First-principles data

PET-OMat-S (machine-learned potential) gives CdBe₃Te₄ in Pmm2, orthorhombic an enthalpy of formation of -0.4 eV per atom.
hybrid DFT (HSE06) gives Mn₂Ge in P6₃/mmc, hexagonal (shear strain of +4.5% between the [0001] and [112̄0] directions) an average DOS within approximately ±0.2 eV of the Fermi level of 0.611 states/eV per atom, a spin polarization near EF of -51.43 % and a maximum local spin moment of 4.256 μB.
PBEsol+D3(BJ) gives MgIn₂SnAs₄ in I4̄2m, tetragonal (at 1 GPa) a calculated energy band gap of 0.4 eV.
hybrid DFT (HSE06) gives MoAu5 in Cmmm (remark: not the ground state) an enthalpy of formation of 0.2 eV per atom.